pristine Si(100) in the p(2×2) asymmetric-dimer structure, band of the Si-O stretch of O bonded to Mo and Si (mixed with the Mo-O stretch of O bonded to Mo and Si; one mode per cell) at the reacting site after the step MoO2Cl2 → MoO2Cl* + Cl*, simulation cell of 1.2 nm² by r2SCAN+rVV10 (remark: the product may have lower forms) -> harmonic wavenumber 780 cm-1
amorphous SiO₂ surface with 4.1 OH groups per nm², band of the antisymmetric Si-Cl stretch of Cl bonded to Si (mixed with the skeletal bend at Si bonded to C, two Cl and O; one mode per cell) at the reacting site after the step O-H* + Si(nPr)Cl3 → O-Si(nPr)Cl2* + HCl, simulation cell of 1.5 nm² by PBEsol (remark: such values missed their lab check in r2SCAN+rVV10; one small patch, and a learned potential made the glass; the product may have lower forms) -> harmonic wavenumber 554 cm-1